Computed values

According to r2SCAN+rVV10, Cd₃PCl₃ in P3̄m1 has a bulk modulus of 42 GPa.
At the HSEsol level, SnTi₇Ba₁₆Se₃₂ in Cm shows a cell volume per atom of 30.6 Å3/atom.
According to r2SCAN, RuCs₄O₄ in C2/m has a cell volume per atom of 24.6 Å3/atom.
According to r2SCAN, Na2Ti2As2O in I4/mmm has a shear elastic modulus of 41 GPa and an E of 102 GPa.
According to r2SCAN, PdRh2Se4 in C2/m has a bulk modulus of 88 GPa.
According to r2SCAN, the (110) surface of CsCuO in Cmcm has an ionization potential (IP) of 1.59 eV.
According to SCAN, orthorhombic lanthanum indate has an enthalpy of formation of -2.81 eV per atom.
According to r2SCAN, the neutral V_Mo defect in Mo₂Ca₃O₇ in Cmc2₁ has a ΔM_tot per vacancy of 0.00 μ_B.
According to r2SCAN, the (100) surface of TaNb6In in Pm-3 has a surface energy per unit area of 2.31 J/m2.
At the r2SCAN level, CdSb2O4 in P42/mbc shows a magnetization M of 0.00 Bohr magnetons per atom.
At the r2SCAN+rVV10 level, the (103̄) Bi₃SbS₆ surface in P2₁/m shows a surface energy per unit area of 0.32 J/m2.
At the r2SCAN+rVV10 level, Hf3Ti7Ga3Sb3 in P-62m shows a magnetization M of 0.00 Bohr magnetons per atom.